First-principles data

- LaNbSn2 [Cmcm]: r²SCAN net magnetic moment μ 0.00 Bohr magnetons per atom
- Al2 N10 [No. 166]: HSE06 calculated minimum vertical gap between the valence and conduction bands 2.94 eV
- Au1 Ga1 Hf1 O3 [No. 14]: r²SCAN mean atomic volume 12.9 Å^3/atom
- VOF (vanadium(III) oxyfluoride) [No. 31]: r2SCAN+U K0 167 GPa